Calculated properties

| formula | space group | system | functional | remark | result |
|---|---|---|---|---|---|
| CaIrO3-type NaZnF3 | - | neutral hydrogen interstitial (H_i), supercell size: 30 atoms | ωB97X | doubtful | net μ_spin per cell 0.000 Bohr magnetons; highest spin magnetic moment among all atomic sites 0.000 Bohr magnetons |
| LuH2Br | R-3m | sheet, 1-layer | r2SCAN+D4+SOC | - | cleavage energy Ecl 0.20 J/m2 |